DFT results

At the PBE level, Si3C5 (space group P3m1) (remark: doubtful) shows a mixing energy relative to C and Si in the P63/mmc structure of 209.5 meV per atom.